r2SCAN+rVV10 gives one layer of pseudomorphic Zn on Cu(100) (remark: the added element's arrangement is assumed) a d-band centre of top-layer Zn with respect to E$_{F}$ of -7.67 eV.